Calculated properties

crystal, case, method, remark, "EB(Ti 2p3/2) (EF = 0, calibrated to one experimental line) [eV]"
TiN(100) (clean surface), "surface Ti atom (bonded to 5 N, and to O of the adsorbate; 0.2 Å above the adsorbate-free surface's top heavy atom; one of 2 alike) beside reacted H2O2 (split into 2 × OH (on Ti)), θ = 0.86 nm⁻²", r2SCAN ΔSCF on r2SCAN+rVV10 geometries, "its lab check passed, but had no case like this; its calibration, in a metal, may not carry over; other products may be lower", 455.58
bare C54-phase TiSi2(001), "surface Ti atom (bonded to H and 8 Si; level with the adsorbate-free surface's top heavy atom) beside adsorbed atomic H, θ = 0.64 nm⁻²", r2SCAN ΔSCF on r2SCAN+rVV10 geometries, "its lab check passed, but had no case like this; the thin slab distorts; the surface is metastable, as it has a lower form; its calibration, in a metal, may not carry over", 453.86